DFT results

| crystal | space group | method | remark | E$_{mix}$ (ref. HfPt$_2$Se$_4$Te$_2$ and HfPt$_2$Se$_4$S$_2$, both Cm) [meV atom⁻¹] |
|---|---|---|---|---|
| HfPt$_2$SSe$_4$Te | P1, #1 | r2SCAN+D3(BJ) | doubtful: it includes the strain energy of another functional's geometry | 4.396 |